{"formula": "monoclinic Cd₆S₅Te", "sg": "No. 5", "case": "(100) surface, 6.3 Å thick film", "xc": "HSE06@PBE", "calculated direct band gap [eV]": 2.291}
{"formula": "rhombohedral ordered ZnS₀.₂Se₀.₆Te₀.₂", "sg": "No. 160", "case": "(112̄0) surface, 8.0 Å thick film", "xc": "GAM", "remark": "doubtful: it includes the strain energy of another functional's geometry", "specific surface energy [J/m2]": 0.2}
{"formula": "tetragonal CoAg₂Al₂", "sg": "No. 107", "case": "(110) surface, 14.6 Å thick film", "xc": "PBEsol+DMFT", "maximum long-time d-shell magnetic moment in the paramagnetic phase [μB]": 0.998, "largest instantaneous d-shell magnetic moment [μB]": 1.602, "quasiparticle mass enhancement": 1.971}
{"formula": "rhombohedral Ca₂Ni₆GeC", "sg": "No. 166", "case": "cobalt on the nickel site, 1-in-24 replacement", "xc": "r2SCAN", "near-Fermi-level density of states (DOS, window half-width ≈ 0.4 eV) [states/eV per atom]": 0.489}
{"formula": "trigonal Nb₃CrAl₂C₂", "sg": "No. 156", "case": "(112̄0) surface, 6.1 Å thick film", "xc": "r2SCAN", "calculated Eg [eV]": 0.0}
{"formula": "CaPdAl6", "sg": "P4/mmm", "case": "Cu substituting for Pd, 1 in 4", "xc": "PBEsol", "near-Fermi-level density of states (DOS, window half-width ≈ 0.4 eV) [states/eV per atom]": 0.280}
{"formula": "K2LiRhH6", "sg": "Fm-3m", "xc": "PBEsol", "Voigt–Reuss–Hill shear modulus [GPa]": 19.72, "polycrystalline Young's modulus (Hill) [GPa]": 49.57, "elastic constant C11 [GPa]": 46.05, "elastic constant C12 [GPa]": 27.93, "elastic constant C44 [GPa]": 32.97, "largest normal-mode wavenumber at the simulation cell's Brillouin-zone center [cm-1]": 1791}
{"formula": "rhombohedral TaMoS₃Se", "sg": "No. 160", "case": "tellurium on the selenium site, 1-in-4 replacement", "xc": "r2SCAN+D3(BJ)", "cell parameter a [angstrom]": 3.295, "c [angstrom]": 37.11, "mean dopant–neighbour distance over the 3 closest atoms [angstrom]": 2.705, "per-atom volume change ΔV/V0 [%]": 1.539}
{"formula": "monoclinic ScMoO₄F", "sg": "No. 12", "xc": "r2SCAN+D3(BJ)", "remark": "doubtful: it relaxed to a cell whose proportions differ from the given one's by over 8%", "calculated direct band gap [eV]": 4.185}
{"formula": "rhombohedral PdNiF₆", "sg": "No. 148", "case": "(101̄0) surface, 4.3 Å thick film", "xc": "r2SCAN", "specific surface energy [J/m2]": 0.8}
{"formula": "tetragonal BeCu₂Br₄", "sg": "No. 121", "case": "(100) surface, 8.4 Å thick film", "xc": "PBEsol", "conduction band minimum below the vacuum level [eV]": 3.3}
{"formula": "trigonal AgAl₅", "sg": "No. 164", "case": "(101̄0) surface, 7.4 Å thick film", "xc": "mBEEF", "remark": "doubtful", "near-Fermi-level density of states (DOS, window half-width ≈ 0.2 eV) [states/eV per atom]": 0.329}
{"formula": "Ti8ZnSb2", "sg": "P-1", "case": "neutral Ti vacancy (site 3 of 4), 33-atom cell", "xc": "optB88-vdW", "remark": "doubtful: the average over energy may be far from the value at the Fermi level itself, and can even change the other way", "near-Fermi-level density of states (DOS, window half-width ≈ 0.4 eV) [states/eV per atom]": 1.200}
{"formula": "tetragonal AgAu₃In₈", "sg": "No. 89", "xc": "PBEsol", "volume per atom [Å³ per atom]": 22}
{"formula": "monoclinic ordered Sc₂As₀.₅Sb₀.₅Bi", "sg": "No. 10", "case": "neutral missing scandium atom (next to 2 As, 3 Bi and 1 Sb), 32-site supercell", "xc": "HSE06", "near-Fermi-level density of states (DOS, window half-width ≈ 0.4 eV) [states/eV per atom]": 0.223}
{"formula": "hexagonal VNi₆Ge₆", "sg": "No. 191", "case": "(101̄1) surface, 3.8 Å thick film", "xc": "PBEsol+DMFT", "remark": "doubtful: the result may owe much to the strain of another method's geometry", "maximum long-time d-shell magnetic moment in the paramagnetic phase [μB]": 3.025, "largest instantaneous d-shell magnetic moment [μB]": 3.263}
{"formula": "tetragonal CuCd₂AlS₄", "sg": "No. 82", "xc": "PET-MAD-S 1.6 (machine-learned potential)", "volume per atom [Å³ per atom]": 22}
{"formula": "tetragonal ordered Ga₀.₂Al₀.₈N", "sg": "No. 87", "case": "(110) surface, 13.7 Å thick film", "xc": "HSE06", "calculated direct band gap [eV]": 3.637}
{"formula": "tetragonal Fe₂Rh₈PtAuGa₄", "sg": "No. 139", "xc": "r2SCAN", "remark": "doubtful: it relaxed to a cell whose proportions differ from the given one's by over 8%", "near-Fermi-level density of states (DOS, window half-width ≈ 0.4 eV) [states/eV per atom]": 0.508, "spin polarization near the Fermi level [%]": -23.91, "Voigt–Reuss–Hill shear modulus [GPa]": 63.06, "polycrystalline Young's modulus (Hill) [GPa]": 172.3, "largest normal-mode wavenumber at the simulation cell's Brillouin-zone center [cm-1]": 260.3, "maximum local spin moment [μB]": 3.435}
{"formula": "Hf2MoPt", "sg": "P4/mmm", "case": "neutral O interstitial, 32-atom cell", "xc": "PBEsol", "near-Fermi-level density of states (DOS, window half-width ≈ 0.4 eV) [states/eV per atom]": 0.669}
{"formula": "trigonal Nb₃V₂C₂N₃", "sg": "No. 156", "case": "zirconium on the niobium site (site 1 of 3), 1-in-12 replacement", "xc": "HSE06", "near-Fermi-level density of states (DOS, window half-width ≈ 0.4 eV) [states/eV per atom]": 0.384}
{"formula": "monoclinic CaBiS₂Br", "sg": "No. 12", "case": "(110) surface, 7.7 Å thick film", "xc": "rSCAN", "ionization potential (IP) [eV]": 6.3}
{"formula": "CuNi2GeO6", "sg": "R3", "case": "neutral O vacancy (site 2 of 2), 40-atom cell", "xc": "PBEsol", "remark": "doubtful", "near-Fermi-level density of states (DOS, window half-width ≈ 0.4 eV) [states/eV per atom]": 0.504, "spin polarization near the Fermi level [%]": 33.63, "net magnetic moment of the simulation cell (spin only) [μB]": 3.781, "maximum local spin moment [μB]": 1.149}
{"formula": "MgZnSe2", "sg": "Cm", "case": "neutral Se vacancy (site 5 of 8), 32-atom cell, from the pure elements", "xc": "BEEF-vdW", "remark": "doubtful: it includes the strain energy of another functional's geometry", "defect formation energy [eV]": 3.2}
{"formula": "CoPt4", "case": "(10-11) film, about 7 Å thick ({733} on the underlying cubic axes)", "xc": "r2SCAN", "work function [eV]": 5.5}
{"formula": "hexagonal Sr₃NiAl₃Ge₂", "sg": "No. 189", "case": "tin on the aluminum site, with 11.1% tin", "xc": "r2SCAN", "near-Fermi-level density of states (DOS, window half-width ≈ 0.4 eV) [states/eV per atom]": 0.380}
{"formula": "tetragonal Ti₂Si", "sg": "No. 140", "xc": "PET-OMat-S (machine-learned potential)", "volume per atom [Å³ per atom]": 16}
{"formula": "AuCu5", "sg": "P-62m", "xc": "EAM (force field)", "volume per atom [Å³ per atom]": 13}
{"formula": "tetragonal ScZrS", "sg": "No. 129", "case": "(100) surface, 7.2 Å thick film", "xc": "r2SCAN+SOC", "work function [eV]": 3.3}
{"formula": "Ni3Sn", "sg": "Pmmn", "xc": "r2SCAN-L", "near-Fermi-level density of states (DOS, window half-width ≈ 0.2 eV) [states/eV per atom]": 0.647}
{"formula": "tetragonal Ir₂RhGa₄", "sg": "No. 139", "case": "silver on the rhodium site, 1-in-4 replacement", "xc": "HSE06", "remark": "doubtful: it includes the strain energy of another functional's geometry", "substitution energy E_sub [eV]": 2.4}
{"formula": "cubic CsBH₄", "sg": "No. 216", "case": "(001) surface, 7.2 Å thick film", "xc": "GW (G₀W₀@r2SCAN)", "remark": "doubtful", "calculated Eg [eV]": 9.0}